[WC] Sc6ZnS2 in P-62m, ordered, space group P-62m, 0% unlike pairs: electronic DOS in a window of about ±0.4 eV centered on the Fermi energy = 1.211 states/eV per atom